Simulation summary

Mn₃VSe₈ [No. 166] was studied in r²SCAN+rVV10, where its states at the Fermi level equals 0.29 per eV per atom.

Within r²SCAN, La₃Ir₂Ga₉ [No. 71] is found to have a states at the Fermi level of 0.42 per eV per atom.

Na₂Ag₂HfTe₄ [No. 12] was studied in r²SCAN+rVV10, where its states at the Fermi level equals 0.033 per eV per atom.

Within r²SCAN, YIn₇ [No. 225] is found to have a states at the Fermi level of 0.45 per eV per atom.

LaNi₂Si₂ [No. 139] was studied in r²SCAN, where its states at the Fermi level equals 0.71 per eV per atom.

NbWFe₄ [No. 216] was studied in r²SCAN, where its states at the Fermi level equals 0.59 per eV per atom.

Within r²SCAN, Ni2Cu3Ga8 [Cmmm] is found to have a states at the Fermi level of 0.28 per eV per atom.

Within r²SCAN, GdCuAl₃ [No. 107] is found to have a states at the Fermi level of 0.24 per eV per atom.

BaPd₄As₆ [No. 15] was studied in r²SCAN, where its states at the Fermi level equals 0.013 per eV per atom.

Within r²SCAN, SnNb3S6 [P63/mcm] is found to have a states at the Fermi level of 0.29 per eV per atom.

Within r²SCAN+rVV10, CsBa₂SnS₄ [No. 63] is found to have a states at the Fermi level of 0.052 per eV per atom.

Within r²SCAN+rVV10, Ba₂MgZnBi₄ [No. 119] is found to have a states at the Fermi level of 0.13 per eV per atom.

Within r²SCAN, La₈Sn₂Si [No. 12] is found to have a states at the Fermi level of 1.03 per eV per atom.

Y₂VPt₉ [No. 123] was studied in r²SCAN, where its states at the Fermi level equals 0.66 per eV per atom.

Within r²SCAN, Y₂Rh₁₂P₇ [No. 147] is found to have a states at the Fermi level of 0.63 per eV per atom.

Within r²SCAN, SrAg₆In₄ [No. 174] is found to have a states at the Fermi level of 0.40 per eV per atom.

Cu₃Zn [No. 139] was studied in r²SCAN, where its states at the Fermi level equals 0.27 per eV per atom.

Ba₂ScZn₃Sn₄ [No. 115] was studied in r²SCAN, where its states at the Fermi level equals 0.31 per eV per atom.

Within r²SCAN, La₃NiSn₃Ge₂ [No. 189] is found to have a states at the Fermi level of 0.54 per eV per atom.

Within r²SCAN, Au13Ga2 [P-1] is found to have a states at the Fermi level of 0.29 per eV per atom.

Within r²SCAN, Sc₄Pt₂Ga [No. 166] is found to have a states at the Fermi level of 0.62 per eV per atom.

Y6NiAs2 [P-62m] was studied in r²SCAN, where its states at the Fermi level equals 0.52 per eV per atom.

Within r²SCAN, Zr3RhAl3Ge2 [P-62m] is found to have a states at the Fermi level of 0.58 per eV per atom.

Y₅Ga₃ [No. 12] was studied in r²SCAN, where its states at the Fermi level equals 0.67 per eV per atom.